One impact of a neutral 50 eV Kr atom on surface-fluorinated monoclinic HfO2(-111) (F areal density 18.3 nm⁻²) (impinging along the normal, aimed 0.1 Å from the highest Hf, with the line 0.54 Å from an F atom 1.8 Å over the top and 0.10 Å from an Hf atom in the top level, surface at 0 K) was studied in r2SCAN molecular dynamics (remark: one trajectory, not a mean), where its Kr projectile depth at deepest penetration (from the topmost host atom, positive downward) equals -1.44 Å, its distance of closest approach between the projectile and any F atom equals 1.60 Å, its distance of closest approach between the projectile and any Hf atom equals 1.83 Å, its distance of closest approach between the projectile and any O atom equals 2.22 Å, its energy of the most energetic O recoil in the target equals 1.42 eV and its energy of the most energetic Hf recoil in the target equals 13.59 eV.